Simulation summary

| Crystal | Symmetry | Case | Method | Remark | Result |
|---|---|---|---|---|---|
| tetragonal STO | - | Ti-site Ir ($\mathrm{Ir_{Ti}}$), charge 0, spin 1/2, about C1 symmetry, nucleus: Sr with 12 O at 2.65 to 2.87 Å, 3.38 Å from the atom with the most spin | HSE06 hybrid DFT | some of the distortion may be the host's own; the sign means little, as η is near 1 | nuclear quadrupole coupling constant of ⁸⁷Sr -5.48 MHz; η$_{EFG}$ 0.96 |
| monoclinic hafnia | - | O-site S adjacent to Hf-site Sr ($\mathrm{S_{O}}$–$\mathrm{Sr_{Hf}}$), charge +1, spin 1/2, on the O site with 3 Hf at a mean 2.08 Å, about C1 symmetry, nucleus: Sr with 6 O at 2.25 to 2.51 Å and 1 S at 2.74 Å, part of the defect, 2.74 Å from the atom with the most spin | DD-PBE0 on HSE06 geometries | this charge is never the stable one | nuclear quadrupole coupling constant of ⁸⁷Sr 77.9 MHz; Voronoi atomic spin population ρ 0.020 electrons |
| HfZrO$_{4}$ (HZO) | Pc, monoclinic | O-site C adjacent to Hf-site Sr ($\mathrm{C_{O}}$–$\mathrm{Sr_{Hf}}$), polar orthorhombic phase, Hf and Zr in alternate (001) planes, charge +1, spin 1/2, on the O site with 2 Hf and 2 Zr at a mean 2.19 Å, about C1 symmetry, nucleus: Sr with 7 O at 2.26 to 3.08 Å, part of the defect, 3.13 Å from the atom with the most spin | DD-PBE0 on HSE06 geometries | this charge is never the stable one | nuclear quadrupole coupling constant of ⁸⁷Sr 103 MHz; Voronoi atomic spin population ρ -0.001 electrons |
| monoclinic ZrO2 | P21/c | F on O's site next to Sr on Zr's site, charge 0, spin 1/2, on the O site with 3 Zr at a mean 2.09 Å, about C1 symmetry, nucleus: Sr with 1 F at 2.30 Å and 6 O at 2.32 to 2.48 Å, part of the defect, 2.38 Å from the atom with the most spin | r2SCAN on HSE06 geometries | this charge is never the stable one | nuclear quadrupole coupling constant of ⁸⁷Sr -67.1 MHz; Voronoi atomic spin population ρ 0.017 electrons |